| compound | space group | functional | result |
|---|---|---|---|
| Sr2RhCu | Amm2, #38 | r2SCAN | electron occupation of the 4d subshell per rhodium atom 9.0; occupied Rh 4d band center relative to the Fermi level -1.55 eV; electron occupation of the 3d subshell per copper atom 9.8; occupied Cu 3d band center relative to the Fermi level -2.85 eV |
| CsCeSiS4 | Pnma, #62 | r2SCAN+rVV10 | electron occupation of the 5p subshell per cesium atom 6.0; Cs 5p-band center vs. VBM (occupied states) -8.84 eV; electron occupation of the 5d subshell per cerium atom 1.7; electron occupation of the 4f subshell per cerium atom 1.2; Ce 4f-band center vs. VBM (occupied states) -0.34 eV; electron occupation of the 3p subshell per silicon atom 2.2 |
| LaRh2GeN | Cmcm | r2SCAN | electron occupation of the 4s subshell per germanium atom 1.4; occupied Ge 4s band center relative to the Fermi level -9.52 eV; electron occupation of the 4p subshell per germanium atom 2.6; occupied Ge 4p band center relative to the Fermi level -3.88 eV; electron occupation of the 2p subshell per nitrogen atom 3.9; occupied N 2p band center relative to the Fermi level -4.02 eV |
| LaNiRhIn2 | P4/nmm | r2SCAN | electron occupation of the 4d subshell per rhodium atom 8.4; occupied Rh 4d band center relative to the Fermi level -2.28 eV; electron occupation of the 5s subshell per indium atom 1.2; occupied In 5s band center relative to the Fermi level -5.86 eV; electron occupation of the 5p subshell per indium atom 2.1; occupied In 5p band center relative to the Fermi level -2.53 eV |
| KMnP | P4/nmm | r2SCAN | electron occupation of the 3p subshell per potassium atom 6.0; K 3p-band center vs. VBM (occupied states) -15.02 eV; electron occupation of the 3d subshell per manganese atom 5.5; Mn 3d-band center vs. VBM (occupied states) -2.87 eV; electron occupation of the 3p subshell per phosphorus atom 4.6; P 3p-band center vs. VBM (occupied states) -2.49 eV |
| monazite-type BiPO4 | P21/c, #14 | r2SCAN | electron occupation of the 2p subshell per oxygen atom 5.0; O 2p-band center vs. VBM (occupied states) -2.82 eV |
| Dy2Al | Pnma | r2SCAN | electron occupation of the 5d subshell per dysprosium atom 2.1; occupied Dy 5d band center relative to the Fermi level -1.56 eV; electron occupation of the 3p subshell per aluminum atom 2.4; occupied Al 3p band center relative to the Fermi level -1.78 eV |
| Sr3Mn2RhO9 | P-3m1, #164 | r2SCAN+U | electron occupation of the 3d subshell per manganese atom 4.8; occupied Mn 3d band center relative to the Fermi level -4.51 eV; electron occupation of the 4d subshell per rhodium atom 6.8; occupied Rh 4d band center relative to the Fermi level -4.09 eV; electron occupation of the 2p subshell per oxygen atom 5.1; occupied O 2p band center relative to the Fermi level -3.17 eV |
| UMoO4 | Cmmm, #65 | r2SCAN+U | electron occupation of the 2p subshell per oxygen atom 4.7; O 2p-band center vs. VBM (occupied states) -4.06 eV |
| NbPd2Au2 | C2/m, #12 | r2SCAN | electron occupation of the 4d subshell per niobium atom 4.1; occupied Nb 4d band center relative to the Fermi level -2.82 eV; electron occupation of the 4d subshell per palladium atom 9.3; occupied Pd 4d band center relative to the Fermi level -3.02 eV; electron occupation of the 5d subshell per gold atom 9.6; occupied Au 5d band center relative to the Fermi level -4.90 eV |
| CeAg2Sc2S6 | C2/m, #12 | r2SCAN | electron occupation of the 3p subshell per sulfur atom 4.7; S 3p-band center vs. VBM (occupied states) -2.39 eV |
| Cs2MgGeTe4 | I-42m, #121 | r2SCAN+rVV10 | electron occupation of the 5p subshell per cesium atom 6.0; Cs 5p-band center vs. VBM (occupied states) -8.26 eV; electron occupation of the 4s subshell per germanium atom 1.4; Ge 4s-band center vs. VBM (occupied states) -8.70 eV; electron occupation of the 4p subshell per germanium atom 2.4; electron occupation of the 5s subshell per tellurium atom 1.8 |